Computed values

crystal; system; theory; remark; result
Ti in place of Hf in the a-HfO2 stack between TiN(001) electrodes; site coordinated to 1 N and 5 O, 2.1 Å from the electrode's surface plane at interface 1, 8.6×10¹³ cm⁻²; DFT-HSE06; "one site in one model; its own relaxation would lower it; far spins add noise; a hybrid's energy for a metal is a doubtful reference; not checked against measurements"; formation energy at the electrode's Fermi level (against hcp Ti and hcp Hf) 0.72 eV
interstitial H in a stack of monoclinic ZrO2(010) between TiN(001) electrodes with 5.5 extra O per nm²; located in the electrode at a distance of 3.3 Å from interface #1, areal concentration 9.2×10¹³ cm⁻²; DFT-HSE06; "one site in one model; only metastable here; not checked against measurements"; defect formation energy at the electrode Fermi level, referenced to H2 molecules 2.16 eV
Si on Al's site in a stack of amorphous Al2O3 between Mo(110) electrodes with 6.2 more O per nm²; 2.9 Å from the electrode's outer plane at interface 1, at a site bonded to 5 O, 8.9×10¹³ per cm²; DFT-HSE06; "one site in one model; includes another atom's leaving its site; includes a wider rearrangement of the stack; a hybrid's energy for a metal is a doubtful reference; not checked against measurements"; formation energy at the electrode's Fermi level (against Si and fcc Al) 0.44 eV